Within r2SCAN+rVV10, hexagonal Sr(0001) grown on tetragonal BaWO₄(101) is found to have a shortest nearest-neighbour distance across the interface of 2.39 angstrom and an interface dipole Δ of 1.65 eV. trigonal Co₂AlSi₂(112̄0) grown on tetragonal ZnGeP₂(110) was studied in r2SCAN+rVV10, where its shortest nearest-neighbour distance across the interface equals 2.24 angstrom and its interface dipole Δ equals 0.133 eV. cubic LaNi₂(110) grown on trigonal Mg₃Nb₆O₁₁(112̄0) was studied in r2SCAN+rVV10, where its shortest nearest-neighbour distance across the interface equals 1.97 angstrom and its interface dipole Δ equals -0.468 eV. trigonal Ni₂In₃(0001) grown on cubic ZnS(110) was studied in r2SCAN+rVV10, where its shortest nearest-neighbour distance across the interface equals 2.45 angstrom and its interface dipole Δ equals -0.689 eV.